formula; case; method; remark; ground-state partial charge on Zn from Bader analysis [e]; Bader atomic charge q(Zn) in the core-hole final state, hole charge counted [e]; change in adsorbate Bader electron population from the ground state to the core-hole state (overestimates electron transfer)
bare W(110); Zn atom (bonded to 2 C, and to 4 W of the surface) of intact adsorbed ZnEt2, coverage 0.88 per nm²; r2SCAN on r2SCAN+rVV10 geometries; at best metastable, as a reacted form is lower; 0.38; 0.65; 0.80